- AgCoMo6 in Pm-3, substitutional Pt on the Ag site (Pt_Ag), 1 in every 4 substituted: PBEsol+DMFT largest long-lived d-shell local moment in the paramagnetic state 0.526 μ_B, largest instantaneous d-shell magnetic moment 1.770 μ_B
- Pd2HfSi2 (1 0 0) surface in I4/mmm, d_slab = 3.9 Å: PBEsol+DMFT largest long-lived d-shell local moment in the paramagnetic state 0.000 μ_B, largest instantaneous d-shell magnetic moment 0.727 μ_B, m*/m_band 1.008
- PdCoFeMn (1 1 0) surface in P4mm, d_slab = 3.8 Å: PBEsol+DMFT largest long-lived d-shell local moment in the paramagnetic state 3.937 μ_B, largest instantaneous d-shell magnetic moment 4.023 μ_B
- Fe3MnB4 in Pmm2: PBEsol+DMFT largest long-lived d-shell local moment in the paramagnetic state 1.358 μ_B, largest instantaneous d-shell magnetic moment 2.285 μ_B